MoSi₆W₂ (C222), biaxially strained by +2% in the (001) plane by PBEsol → longest W bond length in the first coordination shell 2.716 angstrom, εzz (z normal to the (001) plane) -1.224 %
MoO₆W (Pmm2), biaxially strained by +1.2% in the (001) plane by PBE → longest W bond length in the first coordination shell 1.929 angstrom, εzz (z normal to the (001) plane) -1.213 %